Computed values

When rutile TiO2 with 1 Al for Ti and 1 F for O in 8 formula units (lowest arrangement found, (110) film at -2% biaxial strain, space group Cm) is calculated with r2SCAN+rVV10 (remark: not checked against measurements), the average length of the bonds to aluminum is 1.878 angstrom, the shortest Al–ligand distance is 1.867 angstrom, the Al-site ECoN is 6, the maximum atomic displacement of Al relative to its ideal position is 0.01 angstrom, the average length of the bonds to titanium is 1.915 angstrom and the shortest Ti–ligand distance is 1.790 angstrom. When wurtzite AlN, 180° domain wall, (213̄0) wall plane (an IDB* with a kink every 2½ cells, whose step moves those kinks, at +5% biaxial strain across the polar axis) is calculated with r2SCAN+rVV10, the lav(Al), domain interior is 1.936 angstrom, the average bond length of Al at the domain wall is 1.934 angstrom and the Al mean bond length (moving domain wall, transition state) is 1.941 angstrom. We ran r2SCAN+rVV10 on a rutile TiO₂ supercell (8 formula units) containing 1 oxygen vacancy and 2 Al substituting for Ti (lowest arrangement found, (001) film clamped to the lattice of RuO2, space group Cm) (remark: not checked against measurements) and found that its average length of the bonds to aluminum is 1.863 angstrom, its shortest Al–ligand distance is 1.781 angstrom, its Al-site ECoN is 5.5, its maximum atomic displacement of Al relative to its ideal position is 0.28 angstrom, its average length of the bonds to titanium is 1.921 angstrom and its shortest Ti–ligand distance is 1.756 angstrom. We ran r2SCAN+rVV10 on wurtzite Al₀.₈₃₃Sc₀.₁₆₇N, 180° domain wall, (101̄0) wall plane (the zigzag inversion boundary IDB*, one random arrangement of 216 sites) and found that its lav(Al), domain interior is 1.900 angstrom, its lav(Sc), domain interior is 2.062 angstrom, its average bond length of Al at the domain wall is 1.894 angstrom and its average bond length of Sc at the domain wall is 2.066 angstrom. We ran r2SCAN+rVV10 on wurtzite Al₀.₅₀₀Sc₀.₅₀₀N, 180° domain wall, (213̄0) wall plane (an IDB* with a kink every 2½ cells, whose step moves those kinks, one random arrangement of 216 sites) and found that its lav(Al), domain interior is 1.925 angstrom, its lav(Sc), domain interior is 2.120 angstrom, its average bond length of Al at the domain wall is 1.931 angstrom and its average bond length of Sc at the domain wall is 2.138 angstrom. When perovskite SrTiO3 with 1 La for Sr and 1 Al for Ti in 4 formula units (lowest arrangement found, (111) film clamped to the lattice of SrRuO3, space group P1) is calculated with r2SCAN+rVV10 (remark: not checked against measurements; for one orientation of the dopants), the average length of the bonds to aluminum is 1.930 angstrom, the shortest Al–ligand distance is 1.917 angstrom, the Al-site ECoN is 6, the maximum atomic displacement of Al relative to its ideal position is 0.01 angstrom and the maximum atomic displacement of O relative to its ideal position is 0.32 angstrom. When the 180° domain wall on (11-20) in wurtzite Al0.500Mg0.250Ti0.250N (the armchair inversion boundary, one random arrangement of 240 sites) is calculated with r2SCAN+rVV10, the lav(Al), domain interior is 1.905 angstrom, the lav(Mg), domain interior is 2.054 angstrom, the lav(Ti), domain interior is 1.931 angstrom, the average bond length of Al at the domain wall is 1.900 angstrom, the average bond length of Mg at the domain wall is 2.056 angstrom and the average bond length of Ti at the domain wall is 1.927 angstrom. We ran r2SCAN+rVV10 on a rutile TiO₂ supercell (16 formula units) containing 1 oxygen vacancy and 2 Al substituting for Ti (lowest arrangement found, stress-free, space group Fmm2) (remark: not checked against measurements) and found that its average length of the bonds to aluminum is 1.901 angstrom, its shortest Al–ligand distance is 1.865 angstrom, its Al-site ECoN is 5.9, its maximum atomic displacement of Al relative to its ideal position is 0.07 angstrom, its average length of the bonds to titanium is 1.936 angstrom and its shortest Ti–ligand distance is 1.753 angstrom. When wurtzite Al₀.₆₆₇Lu₀.₃₃₃N, 180° domain wall, (101̄0) wall plane (the zigzag inversion boundary IDB*, one random arrangement of 216 sites) is calculated with r2SCAN+rVV10, the lav(Al), domain interior is 1.922 angstrom, the lav(Lu), domain interior is 2.181 angstrom, the average bond length of Al at the domain wall is 1.916 angstrom and the average bond length of Lu at the domain wall is 2.191 angstrom. When a rutile TiO₂ supercell (8 formula units) containing 1 oxygen vacancy and 2 Al substituting for Ti (lowest arrangement found, (101) film clamped to the lattice of SnO2, space group P1) is calculated with r2SCAN+rVV10 (remark: not checked against measurements), the average length of the bonds to aluminum is 1.899 angstrom, the shortest Al–ligand distance is 1.775 angstrom, the Al-site ECoN is 5.2, the maximum atomic displacement of Al relative to its ideal position is 0.29 angstrom, the average length of the bonds to titanium is 1.928 angstrom and the shortest Ti–ligand distance is 1.742 angstrom. When perovskite-type SrTiO₃ in which lanthanum replaces 1 of the strontium atoms and aluminum replaces 1 of the titanium atoms in 4 formula units (lowest arrangement found, (111) film at -2% biaxial strain, space group P1) is calculated with r2SCAN+rVV10 (remark: not checked against measurements; for one orientation of the dopants), the average length of the bonds to aluminum is 1.899 angstrom, the shortest Al–ligand distance is 1.890 angstrom, the Al-site ECoN is 6, the maximum atomic displacement of Al relative to its ideal position is 0.00 angstrom and the maximum atomic displacement of O relative to its ideal position is 0.35 angstrom. When anatase TiO₂:Al,Ta (4 Al and 4 Ta at Ti sites, 8-formula-unit cell) (lowest arrangement found, stress-free, space group P2/c) is calculated with r2SCAN+rVV10 (remark: not checked against measurements), the average length of the bonds to aluminum is 1.911 angstrom, the shortest Al–ligand distance is 1.863 angstrom, the Al-site ECoN is 5.9, the maximum atomic displacement of Al relative to its ideal position is 0.04 angstrom, the average length of the bonds to tantalum is 1.969 angstrom and the shortest Ta–ligand distance is 1.905 angstrom.